First-principles data

formula & space group & functional & result \\
\hline
orthorhombic Cr$_5$B$_6$ & Cmmm, no. 65 & DFT (r2SCAN) & rigidity modulus 218 GPa; Young's modulus E 509 GPa \\
monoclinic CaV$_3$O$_8$ & P2$_1$/m, no. 11 & r2SCAN+U & ΔH$_f$ -2.6 eV per atom \\
SrFeSbO5 & P-1 & r2SCAN+U & maximum local magnetic moment 3.77 μB; magnetic polarization J 0.00 T; min(E$_{non}$-FM) − E$_{FM}$ -17 meV per magnetic atom \\
tetragonal Ag$_2$CdSiTe$_4$ & I-42m, no. 121 & r2SCAN+rVV10, harmonic & lowest zone-center optical phonon frequency from r2SCAN (imaginary modes shown as negative) 25 1/cm; highest optical phonon frequency at the Gamma point calculated with r2SCAN without LO/TO splitting 352 1/cm; lowest cell-doubling phonon frequency (r2SCAN, negative if imaginary) 17 1/cm; most negative vibrational frequency with the r2SCAN meta-GGA (0 if all frequencies are real) 0 1/cm; phonon cutoff frequency from r2SCAN 359 1/cm; ⟨ω$_{ph}$⟩ (r2SCAN) 125 1/cm \\